DFT results

| crystal | symmetry | case | method | remark | result |
|---|---|---|---|---|---|
| vacuum-separated Hf₀.₅Zr₀.₅O₂ (110) slab containing 6 cation planes and constructed from the tetragonal structure (space group P42/nmc) | - | indices in the a, b, c = 3.6, 3.6, 5.2 Å setting, Hf/Zr alternating plane by plane, adsorbate-free | r²SCAN on r²SCAN+rVV10 geometries | not checked against measurements | relative energy of the parent bulk polymorph, referenced to bulk monoclinic P21/c 114.1 meV per cation |
| hydroxylated monoclinic ZrO₂(1̄11) facet bearing 4.5 bridging OH groups per square nanometer | - | reaction Zr(NMe2)4 → Zr(NMe2)3* + NMe2* (with further changes of bonds; Zr(NMe2)4 = tetrakis(dimethylamido)zirconium), A = 1.33 nm² per cell | r²SCAN+rVV10 | this method missed its lab check on barriers; a lower path may exist | transition-state level, with the zero of energy at the separated reactants -1.64 eV |
| ZrO₂:Gd (Pca2₁, 6.25% cation-site substitution, 1.56% of O sites vacant for charge balance) | - | coherent with the (111) plane of the polar phase at +1% biaxial strain, in its own most stable orientation, one SQS supercell (Zr₃₀Gd₂O₆₃) | DFT (PBEsol) | not checked against measurements | pseudocubic lattice parameter, shortest axis 5.095 Å; pseudocubic lattice parameter bpc, with apc ≤ bpc ≤ cpc 5.137 Å; longest pseudocubic lattice constant 5.281 Å |
| the gas-phase reaction Ru(CO)4(OH2) → Ru(CO)4 + H2O | - | - | r²SCAN-D4//PBE0-D3(BJ) | this method missed its lab check | BDE_298 42.2 kJ mol⁻¹ |
| O-deficient t-ZrO₂ (P42/nmc) with 1.56% of O sites vacant and uncompensated | - | epitaxially matched to polar-phase (001) at +2% in-plane biaxial strain, oriented to minimize its own energy, Zr₃₂O₆₃ cell | r2SCAN meta-GGA | not checked against measurements; the tetragonal cell is distorted, and is tetragonal only on average | one third of the trace of the optical dielectric tensor 4.97 |
| Li/Ga co-substituted wurtzite ZnO with cation-site fractions of 8.33% Li and 8.33% Ga | - | 0 GPa, Zn₄₀Li₄Ga₄O₄₈ quasirandom supercell, single configuration | DFT-LDA | not checked against measurements | √(C33^D/ρ) 6.28 km/s |
| Mo(110) slab with a p(2×1) array of O adatoms in threefold-coordinated hollows (½ monolayer) | - | O atom (bonded to C, and to 2 Mo of the surface) of intact adsorbed acetylacetone (enol), adsorbed at an areal density of 0.89/nm² | PBEsol ΔSCF on r²SCAN+rVV10 geometries | not checked against measurements; at best metastable, as a reacted form is lower | core-level O 1s binding-energy shift (relative to O bonded to C in gaseous Hacac, after adding the adsorbate-free surface's work function) 0.00 eV |
| non-crystalline In–Ga–Zn oxide with [In]:[Ga]:[Zn] = 2:2:1 | - | Ga atom (bonded to 4 O at 1.81 to 1.90 Å) (the lower in coupling of 2 such), no defects, quench #1 | LAK on r²SCAN geometries | such values missed their lab check; a learned potential made the glass | ⁷¹Ga quadrupolar coupling constant C_Q -16.2 MHz |
| dehydrated amorphous SiO₂ with strained, exposed Si sites and 1.4 free OH/nm² | - | N atom (in C9H17N2Zr; bonded to 2 C and Zr; N-C 1.44 to 1.45 Å, N-Zr 2.05 Å) of reacted ZrCp(NMe2)3 (split into C9H17N2Zr (on O) and C2H6N (on Si)), adsorbed at an areal density of 0.69/nm² | r²SCAN+rVV10 | one small patch, and a learned potential made the glass; the surface is metastable, as it has a lower form; other products may be lower | height relative to the topmost heavy atom of the surface before adsorption 1.8 Å |
| polar orthorhombic (Pca21) Hf0.5Zr0.5O2 with Ga on 6.25% of the cation sites and compensating vacancies on 1.56% of the O sites | - | (001) film at 0% biaxial strain, one quasi-random Hf15Zr15Ga2O63 cell | DFT (PBEsol) | not checked against measurements | theoretical band gap (counting any defect levels) 3.57 eV |
| single Ti-for-Ni substitution 1.6 Å under the mixed Ni–Si termination of NiSi(010) | - | unit cell with b < a < c | rev-vdW-DF2 | this method missed its lab check on pure metals; a host atom moved far off its site | energy to replace one nickel atom with titanium, using solid titanium and ferromagnetic solid nickel as reservoirs 0.49 eV; ΔE_seg (this site minus the equivalent site at 5.0 Å depth) -0.86 eV |
| asymmetric 51.7° grain boundary (6 -8 5)/(2 0 -1) (Σ25) in fcc Rh | - | - | PBEsol + Landauer transport | the same calculation in r2SCAN missed its lab check | resistance-area product 0.442 fΩ m²; R̄ (incident from (6 8̄ 5) grain) 49.2 %; R̄ (incident from (2 0 1̄) grain) 51.4 %; Landauer G/A 1.137 ×10¹⁵ S/m² |
| non-crystalline In–Ga–Zn oxide with [In]:[Ga]:[Zn] = 2:3:1 | - | Ga atom (with a share of the trapped electrons; neighbours O at 1.94, 2.01 and 2.05 Å; nearest metal In at 2.68 Å; 1.8 Å from the defect) at an O vacancy holding one H (charge -1; as H on metal; the missing O was bonded to 1 In and 2 Ga; nearest metals Ga at 1.8 Å, Ga at 1.8 Å, In at 2.1 Å, Ga at 3.6 Å and Ga at 3.6 Å) | LAK ΔSCF on r²SCAN geometries | not checked against measurements; a learned potential made the glass; it may ionize in a larger cell; metals trap two of the electrons, and in HSE06 such forms are almost never as stable as charge +1; without the cell's charged background, about 0.2 eV higher per unit of positive charge | ΔBE(Ga 2p) relative to the Ga mean in the defect-free film -0.53 eV |
| InGaZnO₄ quenched into the amorphous state at 270 K ps⁻¹ | - | O atom (bonded to 3 In and 1 Zn at 1.88 to 2.33 Å), no defects, quench #6 | LAK on r²SCAN geometries | such values missed their lab check; a learned potential made the glass | ¹⁷O NMR quadrupolar coupling parameter C_Q 2.25 MHz |
| Sb + Bi system (two neutral atoms in free space) | - | lowest electronic state found, interaction energy divided by the bare nuclear Coulomb repulsion | scalar-relativistic r²SCAN | not checked against measurements; lacks spin-orbit coupling, which matters here | Coulomb screening function at an internuclear distance of 1.2 Å 0.00307; Coulomb screening function at an internuclear distance of 1.3 Å 0.00218; Coulomb screening function at an internuclear distance of 1.4 Å 0.00155; Coulomb screening function at an internuclear distance of 1.5 Å 0.00110; Coulomb screening function at an internuclear distance of 1.6 Å 0.000767; Coulomb screening function at an internuclear distance of 1.8 Å 0.000339 |
| non-crystalline In–Ga–Zn oxide with [In]:[Ga]:[Zn] = 3:1:1 | - | O atom (bonded to 3 In and 1 Ga; 2.87 Å from the defect) at an O vacancy holding one H (charge -1; as H on metal; the missing O was bonded to 3 In; nearest metals In at 1.8 Å, In at 1.9 Å, In at 2.1 Å, Ga at 3.5 Å and In at 3.7 Å) | HSE06 on r²SCAN geometries | such values missed their lab check; a learned potential made the glass; it may ionize in a larger cell; metals trap two of the electrons, and in HSE06 such forms are almost never as stable as charge +1 | ¹⁷O NMR quadrupolar coupling parameter C_Q 2.25 MHz |
| non-crystalline In–Ga–Zn oxide with [In]:[Ga]:[Zn] = 1:2:1 | - | Ga atom (bonded to 4 O; 3.56 Å from the defect) at interstitial H (charge -1; as a hydroxyl; nearest metals Ga at 2.5 Å, Ga at 2.6 Å, Ga at 2.9 Å, Ga at 3.0 Å and Zn at 3.2 Å) | HSE06 on r²SCAN geometries | such values missed their lab check; a learned potential made the glass; metals trap two of the electrons, and in HSE06 such forms are almost never as stable as charge +1 | ⁷¹Ga quadrupolar coupling constant C_Q 14.9 MHz |
| amorphous HfO₂ with 6.7 OH groups/nm² | - | surface Hf atom (bonded to 6 O, and to N of the adsorbate; 3.3 Å below the adsorbate-free surface's top heavy atom) beside intact adsorbed NF3, adsorbed at an areal density of 0.84/nm² | r²SCAN ΔSCF on r²SCAN+rVV10 geometries | its lab check passed, but had no case like this; one small patch, and a learned potential made the glass; less sure for a transition metal in a compound | ΔBE(Hf 4f7/2) vs. the substrate peak 0.27 eV; Hf 4f7/2 CLS in the initial-state approximation, relative to the substrate peak 0.17 eV; ΔBE_final(Hf 4f7/2) vs. substrate peak 0.10 eV |
| beta-Ga₂O₃ | C2/m | O self-interstitial, charge -1, spin 1/2, about Ci symmetry, nucleus: Ga with 4 O at 1.81 to 1.86 Å, 6.06 Å from the atom with the most spin, mean of 2 alike | PBEsol on HSE06 geometries | this charge is never the stable one | CQ(⁶⁹Ga) 16.2 MHz; ∫(ρ↑ − ρ↓) dV over the atom's Voronoi cell 0.002 electrons |
| gas-phase reaction TaF4(OiPr) → TaF4 + OiPr | - | - | a collision-limit estimate on ωB97M(2)//PBE0-D3(BJ) | not checked against measurements | upper limit of log10 k∞ (k∞ in s⁻¹) at 200 °C -32.1; upper limit of log10 k∞ (k∞ in s⁻¹) at 300 °C -23.2; upper limit of log10 k∞ (k∞ in s⁻¹) at 400 °C -16.9 |
| ordered Si₀.₅Ge₀.₅ | F4̄3m | Ge primary knock-on atom (PKA), PKA bonded to 4 Si, 144-atom supercell, T = 0 K, recoil about 3° off [100] and 52° from the direction to a bonded neighbor, impact parameter 1.8 Å with the Si atom 4.2 Å ahead | r²SCAN molecular dynamics | - | maximum PKA displacement at a recoil energy of 17.2 eV 5.68 Å |
| interstitial O at the metastable form of the coincidence interface of C54 TiSi2(001) with N-terminated TiN(111) | - | 1.38 nm² per solute atom, 7:19 coincidence of surface unit cells, 4.2° in-plane rotation, strain in TiN of -3.1% and -3.6%, a-axis shortest and c-axis longest | r2SCAN meta-GGA | not checked against measurements; an idealized interface, with no sites tried inside the TiN; the clean interface may be only metastable | segregation energy at the most stable site, relative to an interstitial site in bulk TiSi₂ (negative = favourable) -2.66 eV |
| bare (100) face of MgO | - | surface Mg atom (bonded to 5 O, and to N of the adsorbate; 0.1 Å above the adsorbate-free surface's top heavy atom) beside intact adsorbed SiMe3(NMe2), adsorbed at an areal density of 0.71/nm² | PBEsol ΔSCF on r²SCAN+rVV10 geometries | its lab check passed, but had no case like this; its calibration, in a metal, may not carry over | EB(Mg 2p3/2) (adsorbate-free surface E_vac = 0, calibrated to one experimental line) 53.50 eV |
| zinc blende GaSb | - | B atom occupying a Ga lattice site, neutral defects, 1 × 10²⁰ cm⁻³, 300 K, RTA | PBEsol (partly with r²SCAN force constants) + T-matrix and Boltzmann transport | the same calculation in r2SCAN missed its lab check; the host's gap nearly or wholly closes in this functional | phonon frequency at 50% cumulative lattice thermal conductivity 1.0 THz; phonon mean free path Λ corresponding to a normalized cumulative thermal conductivity of 50% 450 nm |
| gaseous TeH(OMe) | - | name: hydrido(methoxo)tellurium | PBE0-D3(BJ)//ωB97X-D3(BJ) | not checked against measurements | VIE 8.58 eV; adiabatic ionisation potential (AIP) 8.26 eV; AEA 0.83 eV; anion VDE 1.71 eV |
| amorphous Si3N4 with 4.3 NH2 and 4.3 NH per nm² | - | reaction [C5H7O2]* + Mo(C6H6)2 → [C5H7O2]Mo(C6H6)* + C6H6 at a full inhibitor layer of acetylacetone (enol) (bound by Hacac + NH2* → C5H7O2* + NH3; 3.4 per nm²), less one molecule per cell,, 1.16 nm² cell, gas at 10 Pa | transition-state theory on rev-vdW-DF2//r²SCAN+rVV10 | not checked against measurements; a structure isn't fully relaxed; from a constrained structure, not a true saddle; its edge-sharing tetrahedra may be unusually reactive; one patch of a glass that a learned potential made; the slab has a lower form; with estimated vibrations | log10 of the reaction probability at 250 °C -11.3 |
| gaseous Pt(CO)4 | - | name: tetracarbonylplatinum | B2GP-PLYP-D3(BJ)//ωB97X-D3(BJ) | not checked against measurements | VIE 9.42 eV; adiabatic EA (anion relaxes to weakly associated fragments) 0.69 eV; vertical electron detachment energy of the weakly bound anionic fragment complex 1.43 eV |
| bare Ru(0001) surface | - | reaction Ta(NMe2)5 → C10H29N5Ta* + H* (by C-H scission; Ta(NMe2)5 = pentakis(dimethylamido)tantalum) at a full inhibitor layer of acetic acid (bound by AcOH → C2H3O2* + ½ H2; 7.6 per nm²), less one molecule per cell,, A = 1.57 nm² per cell | r²SCAN+rVV10 | not checked against measurements; a product has no bond to the surface, and might desorb | energy of the adsorbed products relative to the separated reactants 0.20 eV |
| gaseous aluminium monochloride (AlCl) | - | Al atom (bonded to Cl), isolated, in vacuum | r²SCAN ΔSCF on r²SCAN+rVV10 geometries | its lab check passed, but lacked some of these elements | Al 2p3/2 chemical shift referenced to the aluminum atom bonded to 3 Cl in the free AlCl₃ molecule -0.73 eV; initial-state contribution to the Al 2p3/2 core-level shift relative to Al bonded to 3 Cl in gas-phase AlCl₃ -1.41 eV; final-state contribution to the Al 2p3/2 core-level shift relative to Al bonded to 3 Cl in gas-phase AlCl₃ 0.68 eV |
| non-crystalline In-Ga oxide of metal composition In:Ga = 2:1 | - | O atom (bonded to 3 In and 1 Ga; 3.07 Å from the defect) at an O vacancy (charge 0; the missing O was bonded to 1 In and 2 Ga; nearest metals Ga at 2.0 Å, In at 2.1 Å, Ga at 2.3 Å, In at 2.4 Å and In at 3.2 Å) | LAK on r²SCAN geometries | such values missed their lab check; a learned potential made the glass | ¹⁷O NMR quadrupolar coupling parameter C_Q 2.17 MHz |
| pyrrole adsorbed on amorphous Si2N2O with 1.7 NH2, 3.4 OH and 3.4 NH per nm² | - | coverage 0.85 per nm², intact | rev-vdW-DF2//r²SCAN+rVV10 | not checked against measurements; one small patch, and a learned potential made the glass; the surface is metastable, as it has a lower form | Ead (negative values indicate attraction to the surface) -0.65 eV |
| first transition state in the aqueous oxidation of the Si-Si bond of SiH2(OH)-SiH2OH (a cluster model of silicon) by HO2⁻ | - | 3 further explicit waters, etchant at 1 mol/L, multistep oxidation; at this point: Si-O forms | B3LYP-D4/C-PCM | - | distance between the central Si and the leaving Si 2.347 Å; magnitude of the unstable-mode frequency 64 1/cm; bond-forming Si–O distance 2.389 Å; ∠(forming bond, bond to LG) 81 deg |